DFT results

Within HSE, a nearest-neighbor Zr_{Al}–Zr_{Al} pair in AlN (charge -1, spin 1/2, about Cs symmetry, nucleus: Al with 4 N at 1.83 to 1.90 Å, 3.25 Å from the atom with the most spin, mean of 2 alike) (remark: the isotropic part lacks core polarization) is found to have an isotropic component of the aluminum-27 hyperfine interaction of 19.2 MHz and an axial part b of the aluminum-27 hyperfine interaction (A∥ = A_iso + 2b) of 1.17 MHz.
Within DD-PBE0 on HSE06 geometries, a Tc_{Al} center in alpha-Al₂O₃ (charge -1, spin 1/2, about C3 symmetry, nucleus: Al with 6 O at 1.85 to 2.00 Å, 3.54 Å from the atom with the most spin, mean of 3 alike) (remark: the isotropic part lacks core polarization) is found to have an isotropic component of the aluminum-27 hyperfine interaction of 3.54 MHz and an axial part b of the aluminum-27 hyperfine interaction (A∥ = A_iso + 2b) of 0.65 MHz.